First-principles data

| formula | symmetry | case | theory | volume per atom [Å³/atom] |
|---|---|---|---|---|
| Nb6Fe7 mu phase | - | -1% isotropic strain within the (0001) plane | GGA-PBE | 13.8 |
| PbSi2CGe2 | P3m1 | +0.8% isotropic strain within the (0001) plane | r2SCAN+rVV10 | 19.0 |
| SrCaSn2O6 | Fm-3m | - | r²SCAN | 13.2 |
| MoNbSe4 | P-6m2 | 4 GPa | PBE+D3(BJ) | 19.1 |